Simulation summary

| formula | space group | case | functional | calculated Eg [eV] |
|---|---|---|---|---|
| Cu2ZnSn0.625Ge0.375S4 | Pmn21, orthorhombic | configurationally random alloy | HSE | 1.41 |
| ISSr | C2/m, monoclinic | - | r²SCAN+rVV10 | 2.92 |
| Bi1.467Sb0.533Te3 | R-3m | random alloy | HSE | 0.71 |
| S3Ta2 | P6322, hexagonal | - | r²SCAN | 0.23 |
| (CuxAu1−x)2O (x = 0.625) | Pn-3m, cubic | configurationally random alloy | HSE | 1.57 |
| MgxZn1−xTe (x = 0.75) | P63mc, hexagonal | configurationally random alloy | HSE | 2.96 |
| ZnSixGe1−xN2 (x = 0.625) | Pna21, orthorhombic | configurationally random alloy | HSE | 4.32 |
| (FexTi1−x)2O3 (x = 0.75) | R-3c, rhombohedral | configurationally random alloy | HSE | 1.44 |
| Cd4STe3 | Pmm2, orthorhombic | - | r²SCAN+rVV10 | 0.93 |
| CdS1−xSex (x = 0.5) | P63mc, hexagonal | configurationally random alloy | HSE | 1.85 |
| Ag3CsSe2 | C2/m, monoclinic | - | r²SCAN+rVV10 | 0.48 |
| AgCuCdSiS4 | Pmn21, orthorhombic | configurationally random alloy | HSE | 2.23 |